Simulation summary

We ran PBEsol on trigonal ScGaAlN₃ (space group P3m1, trigonal) and found that its electron band mass is 0.46 m0.
We ran PET-MAD-S 1.6 (machine-learned potential) on trigonal Mg₂Au₃Sb (space group P3̄m1, trigonal) and found that its lowest zone-center optical phonon frequency (negative if imaginary) is 21.85 cm^-1.
When tetragonal TiAu₄ (space group I4/m, tetragonal) is calculated with HISS+SOC, the calculated band gap is 0.00 eV.
We ran HISS on orthorhombic MoAl (space group Pmma, orthorhombic) (on the lattice of MoPt) and found that its calculated band gap is 0.00 eV.
When orthorhombic LaTaO₄ (space group Cmc2₁, orthorhombic) is calculated with HISS, the calculated band gap is 5.73 eV.
We ran PBEsol on Li2TaNbO6 (space group Amm2) and found that its lowest zone-center optical phonon frequency (negative if imaginary) is 66.32 cm^-1, its mean clamped-ion dielectric constant is 3.342, its mean phonon thermal conductivity κ_ph at a temperature of 300 K is 4.571 W/(m K), its directionally averaged lattice thermal conductivity at 300 K without isotope scattering is 4.612 W/(m K) and its long-wavelength index of refraction (isotropic average) is 1.828.
We ran MACE-MPA-0 (machine-learned potential) on In5AlAs2Sb4 (space group P3m1) and found that its B_0 is 43 GPa.
We ran MACE-MPA-0 (machine-learned potential) on La2NiZn (space group R3m) (remark: doubtful: it relaxed to a cell whose proportions differ from the given one's by over 8%) and found that its lowest zone-center optical phonon frequency (negative if imaginary) is 77.70 cm^-1.